- Rh(hfac)(CO)₂* → Rh(CF₃C(O)CC(CF₃)O)(CO)₂* + H* on Rh(111) with 5.7 NH nm⁻² preadsorbed, 1.57 nm² cell, hfac: hexafluoroacetylacetonate: rev-vdW-DF2 (remark: this method missed its lab check on clean surfaces' barriers; the barrier may be too high, as the path starts above the reactants' lowest state) activation barrier from the adsorbed reactant 2.02 eV, energy of the transition state relative to the gas-phase reactant -0.73 eV, energy of the transition state less that on the clean surface, both relative to the gas 1.29 eV
- step CH₃CH(CH₃)OH* → CH₃C(CH₃)OH* + H* on hfac-precovered Ir(111) (1.9 hfac/nm²), 1.61 nm² cell, hfac: hexafluoroacetylacetonate: rev-vdW-DF2 (remark: this method missed its lab check on clean surfaces' barriers; the barrier may be too low, as DFT didn't follow the whole path) activation barrier from the adsorbed reactant 0.57 eV
- the reaction CH3OH* → CH2OH* + H* on Mo(321) precovered with 2.4 (Cp) per nm², 1.67 nm² cell: r2SCAN+rVV10//rev-vdW-DF2 (remark: the same calculation in rev-vdW-DF2 missed its lab check on clean surfaces' barriers; the layer has a lower arrangement that the search missed) activation barrier from the adsorbed reactant 0.77 eV, reverse activation barrier from the separately adsorbed products 1.22 eV
- reaction Hacac* → acac* + H* on Ni/Si-terminated NiSi(010) (axes b < a < c), Hacac: acetylacetone (enol), acac: acetylacetonate: rev-vdW-DF2 (remark: this method missed its lab check) activation barrier from the adsorbed reactant 0.32 eV, energy of the transition state relative to the gas-phase reactant -1.94 eV
- CH₃N(CH)CH₂(a) → CH₃NCH₂(a) + CH(a) on the platinum (111) surface: rev-vdW-DF2 (remark: this method missed its lab check) activation barrier from the adsorbed reactant 1.31 eV
- reaction Hf(NH3)(Cp)* → Hf(Cp)* + NH3* on Hf/N-terminated HfN(100): rev-vdW-DF2 (remark: this method missed its lab check; only an estimate, as no saddle converged) activation barrier from the adsorbed reactant 0.45 eV
- reaction Ru(cod)(CO)3* → Ru(CO)3* + cod* on Ru(0001) precovered with 10.1 H per nm², 1.59 nm² cell, cod: 1,5-cyclooctadiene: r2SCAN+rVV10//rev-vdW-DF2 (remark: the same calculation in rev-vdW-DF2 missed its lab check on clean surfaces' barriers; a bond is so stretched that an adsorbate may be little more than its pieces; a ligand is bound by another atom than usual; the search may have missed a lower arrangement of the layer; only an estimate, as no saddle converged) activation barrier from the adsorbed reactant 2.67 eV
- reaction HCO* → CO* + H* on Al-terminated D023-ZrAl₃(110): optB88-vdW//rev-vdW-DF2 (remark: the same calculation in rev-vdW-DF2 missed its lab check; the barrier may be too low, as DFT didn't follow the whole path) activation barrier from the adsorbed reactant 1.18 eV